{"formula": "amorphous lanthanum yttrium strontium oxynitride (Y/(La+Y+Sr) = 0.36, Sr/(La+Y+Sr) = 0.1, N/(N+O) = 0.2)", "xc": "r²SCAN", "remark": "a learned potential made the glass", "static dielectric constant": 23.4}